Calculated properties

- ZrTiNi [P4/nmm, No. 129]: PET-OMat-S (machine-learned potential) atomic volume 16.6 Å3/atom